DFT results

- G-phase MnAl₁₂, -0.75% biaxial strain in the (001) plane: GGA-PBEsol calculated bandgap energy 0.00 eV